{"formula": "InNbTi2", "sg": "P4/mmm", "xc": "r2SCAN", "C11 [GPa]": 161, "C12 [GPa]": 99.9, "C13 [GPa]": 76.6, "C33 [GPa]": 145, "C44 [GPa]": 70.1, "C66 [GPa]": 64.1}
{"formula": "In4Au5Ge", "sg": "P1", "xc": "r2SCAN", "C11 [GPa]": 120, "C12 [GPa]": 53.6, "C13 [GPa]": 73.5, "C22 [GPa]": 86.1, "C23 [GPa]": 62.8, "C33 [GPa]": 122}
{"formula": "MnY4Se7", "sg": "Cm", "xc": "r2SCAN+rVV10", "C46 [GPa]": 0.1}
{"formula": "Zr6CO", "sg": "P-31c", "xc": "r2SCAN", "C11 [GPa]": 197, "C12 [GPa]": 114, "C13 [GPa]": 83.5, "C33 [GPa]": 237, "C44 [GPa]": 72.1, "C15 [GPa]": -9.1}
{"formula": "Zn6Nb2Sc", "sg": "P6/mmm", "xc": "r2SCAN", "C11 [GPa]": 243, "C12 [GPa]": 68.3, "C13 [GPa]": 73.4, "C33 [GPa]": 212, "C44 [GPa]": 83.8}
{"formula": "C4H10ClNO3", "sg": "P2_1", "xc": "r2SCAN+rVV10", "C11 [GPa]": 22.0, "C12 [GPa]": 15.8, "C13 [GPa]": 14.1, "C22 [GPa]": 24.8, "C23 [GPa]": 11.5, "C33 [GPa]": 22.0}
{"formula": "Ba3GeI2", "sg": "Fddd", "xc": "r2SCAN+rVV10", "C44 [GPa]": 8.3, "C55 [GPa]": 21.7, "C66 [GPa]": 8.9}
{"formula": "IrAgLa2O6", "sg": "R-3", "xc": "r2SCAN", "C15 [GPa]": -18.6}
{"formula": "Zr4Co3Ge", "sg": "Pm", "xc": "r2SCAN", "C11 [GPa]": 211, "C12 [GPa]": 81.9, "C13 [GPa]": 95.7, "C22 [GPa]": 163, "C23 [GPa]": 120, "C33 [GPa]": 153}
{"formula": "Sr4SeS3", "sg": "C2/m", "xc": "r2SCAN+rVV10", "C11 [GPa]": 88.9, "C12 [GPa]": 38.7, "C13 [GPa]": 29.0, "C22 [GPa]": 95.8, "C23 [GPa]": 22.3, "C33 [GPa]": 105}
{"formula": "Pt4SiB", "sg": "C2/m", "xc": "r2SCAN", "C44 [GPa]": 17.0, "C55 [GPa]": 27.4, "C66 [GPa]": 38.9, "C15 [GPa]": 35.9, "C25 [GPa]": 23.7, "C35 [GPa]": -13.7}
{"formula": "Ga3Y10Te3", "sg": "P-62m", "xc": "r2SCAN", "C11 [GPa]": 129, "C12 [GPa]": 51.3, "C13 [GPa]": 32.5, "C33 [GPa]": 105, "C44 [GPa]": 40.5}
{"formula": "IrWTaTi", "sg": "F-43m", "xc": "r2SCAN", "C11 [GPa]": 463, "C12 [GPa]": 152, "C44 [GPa]": 106}
{"formula": "AlCoF6", "sg": "P-1", "xc": "r2SCAN+U", "C11 [GPa]": 88.1, "C12 [GPa]": -18.2, "C13 [GPa]": 35.0, "C22 [GPa]": 90.6, "C23 [GPa]": 38.4, "C33 [GPa]": 154}
{"formula": "TiK2Si3O9", "sg": "R3", "xc": "r2SCAN", "C15 [GPa]": -4.3}
{"formula": "Rb2(N3)I", "sg": "P4/mbm", "xc": "r2SCAN+rVV10", "C11 [GPa]": 37.1, "C12 [GPa]": 14.5, "C13 [GPa]": 10.8, "C33 [GPa]": 31.2, "C44 [GPa]": 11.3, "C66 [GPa]": 14.0}